transition-state theory on r²SCAN+rVV10 gives the reaction O-H* + HBpin → O-B(pin)* + H2 (HBpin = pinacolborane) on methylated a-SiO₂ representing SiOCH, with surface densities of 2.8 nm⁻² for Si-CH₃ and 1.4 nm⁻² for OH (1.45 nm² cell, gas at 10 Pa) (remark: not checked against measurements; one patch of a glass that a learned potential made; the slab may have a lower form) a log₁₀ of the Arrhenius prefactor for desorption of the gaseous reaction product, in s⁻¹, at 250 °C of 11.9 and a log10 of the desorption rate constant of the gaseous product in s⁻¹ at 250 °C of 12.0.